First-principles data

DFT-r2SCAN run on Cu3In2Pd3 in Pmmm, no. 47 finished: interband ε2 at 3 eV = 9.0, interband ε2 at 5 eV = 6.2
r²SCAN+rVV10 run on SnTe3Y4 in I4/mmm, no. 139 finished: interband ε2 at 3 eV = 7.1, interband ε2 at 5 eV = 7.7
DFT-r2SCAN run on Al3LaRh in I4mm, no. 107 finished: interband ε2 at 3 eV = 11, interband ε2 at 5 eV = 9.6
DFT-r2SCAN run on TiNiRuPt in Pmmm finished: interband ε2 at 0.5 eV = 45, interband ε2 at 0.75 eV = 35, interband ε2 at 1 eV = 37, interband ε2 at 1.25 eV = 42, interband ε2 at 1.5 eV = 42, interband ε2 at 2 eV = 45
DFT-r2SCAN run on LaPd7Zn5 in Imm2, no. 44 finished: interband ε2 at 0.5 eV = 118, interband ε2 at 0.75 eV = 53, interband ε2 at 1 eV = 36, interband ε2 at 1.25 eV = 25, interband ε2 at 1.5 eV = 21, interband ε2 at 2 eV = 18
DFT-r2SCAN run on AgAu2Mg in I4/mmm, no. 139 finished: interband ε2 at 0.5 eV = 44, interband ε2 at 0.75 eV = 24, interband ε2 at 1 eV = 9.2, interband ε2 at 1.25 eV = 6.7, interband ε2 at 1.5 eV = 6.2, interband ε2 at 2 eV = 8.6
DFT-r2SCAN run on AlCu2 in Cmcm, no. 63 finished: interband ε2 at 3 eV = 17, interband ε2 at 5 eV = 6.0
r²SCAN+rVV10 run on Bi3S4 in R-3m, no. 166 finished: interband ε2 at 3 eV = 21, interband ε2 at 5 eV = 5.6
DFT-r2SCAN run on CuNi2Rh in I4/mmm, no. 139 finished: interband ε2 at 0.5 eV = 57, interband ε2 at 0.75 eV = 59, interband ε2 at 1 eV = 52, interband ε2 at 1.25 eV = 54, interband ε2 at 1.5 eV = 47, interband ε2 at 2 eV = 26
DFT-r2SCAN run on Hf3Pd2Zn3 in P-62m, no. 189 finished: interband ε2 at 0.5 eV = 64, interband ε2 at 0.75 eV = 43, interband ε2 at 1 eV = 30, interband ε2 at 1.25 eV = 32, interband ε2 at 1.5 eV = 31, interband ε2 at 2 eV = 20
DFT-r2SCAN run on S4SrY3 in Cmmm, no. 65 finished: interband ε2 at 3 eV = 0.64, interband ε2 at 5 eV = 3.6
DFT-r2SCAN run on MgNb5O8 in P4/m finished: interband ε2 at 3 eV = 6.7, interband ε2 at 5 eV = 7.9
DFT-r2SCAN run on PSe4Y5 in I4/mmm, no. 139 finished: interband ε2 at 0.5 eV = 27, interband ε2 at 0.75 eV = 10, interband ε2 at 1 eV = 4.6, interband ε2 at 1.25 eV = 8.8, interband ε2 at 1.5 eV = 8.5, interband ε2 at 2 eV = 3.2
DFT-r2SCAN run on PSU2 in R-3m, no. 166 finished: interband ε2 at 0.5 eV = 31, interband ε2 at 0.75 eV = 22, interband ε2 at 1 eV = 17, interband ε2 at 1.25 eV = 14, interband ε2 at 1.5 eV = 11, interband ε2 at 2 eV = 7.8
DFT-r2SCAN run on CuTi2S4 in R-3m finished: interband ε2 at 3 eV = 7.1, interband ε2 at 5 eV = 7.6
DFT-r2SCAN run on Y2Au2Al in P4/mbm finished: interband ε2 at 3 eV = 12, interband ε2 at 5 eV = 6.0
DFT-r2SCAN run on AlBCa2Pt6 in R-3m, no. 166 finished: interband ε2 at 3 eV = 14, interband ε2 at 5 eV = 5.6
DFT-r2SCAN run on Ti2TaC3 in Pnma finished: interband ε2 at 3 eV = 16, interband ε2 at 5 eV = 11
r²SCAN+rVV10 run on IrNiSe4 in C2/m, no. 12 finished: interband ε2 at 0.5 eV = 41, interband ε2 at 0.75 eV = 38, interband ε2 at 1 eV = 35, interband ε2 at 1.25 eV = 25, interband ε2 at 1.5 eV = 21, interband ε2 at 2 eV = 14
r²SCAN+rVV10 run on Bi2CLa4 in I4/mmm, no. 139 finished: interband ε2 at 0.5 eV = 32, interband ε2 at 0.75 eV = 17, interband ε2 at 1 eV = 8.9, interband ε2 at 1.25 eV = 6.8, interband ε2 at 1.5 eV = 6.1, interband ε2 at 2 eV = 9.4
r²SCAN+rVV10 run on Ag3InSb4Sr2 in P-4m2, no. 115 finished: interband ε2 at 0.5 eV = 12, interband ε2 at 0.75 eV = 6.9, interband ε2 at 1 eV = 9.9, interband ε2 at 1.25 eV = 8.0, interband ε2 at 1.5 eV = 8.1, interband ε2 at 2 eV = 13
DFT-r2SCAN run on NbNi2Rh in Pmmn, no. 59 finished: interband ε2 at 0.5 eV = 60, interband ε2 at 0.75 eV = 54, interband ε2 at 1 eV = 44, interband ε2 at 1.25 eV = 42, interband ε2 at 1.5 eV = 45, interband ε2 at 2 eV = 36
DFT-r2SCAN run on V2RhGa in I4/mmm finished: interband ε2 at 3 eV = 20, interband ε2 at 5 eV = 11
DFT-r2SCAN run on Ti2V3Co in R-3m finished: interband ε2 at 0.5 eV = 83, interband ε2 at 0.75 eV = 81, interband ε2 at 1 eV = 58, interband ε2 at 1.25 eV = 49, interband ε2 at 1.5 eV = 51, interband ε2 at 2 eV = 27
DFT-r2SCAN run on IrCuGe4 in I4/mcm finished: interband ε2 at 3 eV = 22, interband ε2 at 5 eV = 14
DFT-r2SCAN run on Pd2PtRu in P4mm, no. 99 finished: interband ε2 at 3 eV = 13, interband ε2 at 5 eV = 4.6
DFT-r2SCAN run on Ni5P2Sr in Immm, no. 71 finished: interband ε2 at 0.5 eV = 81, interband ε2 at 0.75 eV = 42, interband ε2 at 1 eV = 24, interband ε2 at 1.25 eV = 20, interband ε2 at 1.5 eV = 19, interband ε2 at 2 eV = 14
DFT-r2SCAN run on Nb5Pd in Cmmm finished: interband ε2 at 0.5 eV = 98, interband ε2 at 0.75 eV = 89, interband ε2 at 1 eV = 75, interband ε2 at 1.25 eV = 56, interband ε2 at 1.5 eV = 46, interband ε2 at 2 eV = 27
r²SCAN+rVV10 run on Y8AgGe3Te4 in R-3m finished: interband ε2 at 3 eV = 8.8, interband ε2 at 5 eV = 9.2
DFT-r2SCAN run on In5PdPtSr in Imm2, no. 44 finished: interband ε2 at 3 eV = 9.7, interband ε2 at 5 eV = 4.6
DFT-r2SCAN run on Ba2CaPdSr in P4/mmm, no. 123 finished: interband ε2 at 3 eV = 5.5, interband ε2 at 5 eV = 2.0
DFT-r2SCAN run on Ba3Ga2Ge4 in C2/m, no. 12 finished: interband ε2 at 3 eV = 15, interband ε2 at 5 eV = 7.9